YMgPt₄Al₂ (#166) was studied in r2SCAN meta-GGA, where its ΔEf equals -1.09 eV per atom. Within r2SCAN meta-GGA, Sc4Nb2Si3C3 (C2/c) is found to have a mean atomic volume of 15.4 Å³ per atom. Within r2SCAN+rVV10 shifted to the HSE06 gap, NaAg₂Br₂Cl (#36) is found to have a direct-transition absorption onset at α = 1 × 10⁴ cm⁻¹ of 3.30 eV, a computed absorption onset relative to the band gap of 0.02 eV, a direct-transition absorption onset at α = 10 × 10⁴ cm⁻¹ of 4.71 eV, a 589 nm absorption coefficient due to k-conserving transitions of 0.00 per μm and an ideal solar cell efficiency for a 0.5 μm thick absorber with direct absorption only of 2.2 %. Within r2SCAN meta-GGA, CaScPt₂Al (#119) is found to have a resistivity × MFP, worst axis of 16.5 ×10⁻¹⁶ Ω m². Within r2SCAN meta-GGA, Mn₃As₇ (#229) is found to have a ΔEf of 0.01 eV per atom. Within r2SCAN meta-GGA, LiNbSeS (P-3m1) is found to have an effective mass of conduction electrons within the a–b plane of 0.74 mₑ and an electron effective mass along c of 0.52 mₑ. RbMnBi (#129) was studied in r2SCAN+rVV10, where its ΔEf equals -0.38 eV per atom. AgGa₆Sn (#2) was studied in r2SCAN meta-GGA, where its Sn 5s PDOS per atom integrated over occupied states equals 1.4, its occupied Sn 5s band center relative to the Fermi level equals -6.64 eV, its Sn 5p PDOS per atom integrated over occupied states equals 2.2 and its occupied Sn 5p band center relative to the Fermi level equals -3.56 eV. ScVO2(SeO3)2 (P21/c) was studied in r2SCAN meta-GGA, where its Sc 3d PDOS per atom integrated over occupied states equals 1.1, its barycentre of the filled part of the Sc 3d band referenced to the valence band edge Ev equals -3.11 eV, its V 3d PDOS per atom integrated over occupied states equals 2.9, its barycentre of the filled part of the V 3d band referenced to the valence band edge Ev equals -3.23 eV, its Se 4p PDOS per atom integrated over occupied states equals 2.0 and its barycentre of the filled part of the Se 4p band referenced to the valence band edge Ev equals -4.73 eV. CaSn5 (P6/mmm) was studied in r2SCAN meta-GGA, where its L* value equals 92, its CIELAB a* equals 0.00, its CIE b* equals 1 and its colour coordinate C* (CIELAB) equals 1. Within r2SCAN meta-GGA, Ba₆PdPtAu (#163) is found to have a plasma frequency of 2.18 eV, a r.m.s. Fermi speed of 3.79 ×10⁵ m/s, a bulk resistivity × electron mean free path of 41.6 ×10⁻¹⁶ Ω m², a lowest free-carrier plasma energy of 2.12 eV, a largest principal value of ωp of 2.29 eV and a resistivity–mean free path product along the best axis of 35.2 ×10⁻¹⁶ Ω m². AmMo₂Si₂C (#123) was studied in r2SCAN meta-GGA, where its net spin moment equals 1.03 μB/atom. Within r2SCAN meta-GGA, Pd8AgAl2 (Immm) is found to have a N(EF) of 0.42 per eV per atom. Hf₄ZnC₂As (#187) was studied in r2SCAN meta-GGA, where its Hf 5d PDOS per atom integrated over occupied states equals 3.0, its Zn 3d PDOS per atom integrated over occupied states equals 9.9, its occupied Zn 3d band center relative to the Fermi level equals -6.90 eV, its C 2p PDOS per atom integrated over occupied states equals 3.4, its occupied C 2p band center relative to the Fermi level equals -3.47 eV and its As 4s PDOS per atom integrated over occupied states equals 1.5. Within r2SCAN+rVV10, CuRe₂(NH₃)₄O₈ (#2) is found to have an electron DOS effective mass of 5.7 mₑ, an effective density of states for electrons at T = 300 K of 3.4e+20 per cm³, a gap to the next-higher conduction band in the same spin channel of 0.57 eV, an exchange splitting between the conduction band minima of the two spin channels of 0.66 eV, an effective hole mass of 8.2 mₑ and a density of states effective mass of holes of 11 mₑ. Within r2SCAN meta-GGA, Mg₆Cu₂In (#71) is found to have a Cu 3d PDOS per atom integrated over occupied states of 9.9, an occupied Cu 3d band center relative to the Fermi level of -3.38 eV, an In 5s PDOS per atom integrated over occupied states of 1.7, an occupied In 5s band center relative to the Fermi level of -5.96 eV, an In 5p PDOS per atom integrated over occupied states of 3.7 and an occupied In 5p band center relative to the Fermi level of -2.70 eV.